Simulation summary

r²SCAN+DMFT at 600 K with a fixed double counting predicts that NiPd₇Te (Amm2, orthorhombic) (double counting: fixed, bands: r2scan, kelvin: 600) has a minimum of the magnetic-ion character at the VBM and at the CBM (DMFT, 0 if gapless or if the gap is set by a wide band) of 0.00 %.